Calculated properties

rVV10 run on Ga5 In1 S1 Se5 (space group #8), at 2 GPa finished: theoretical minimum direct band gap = 0.354 eV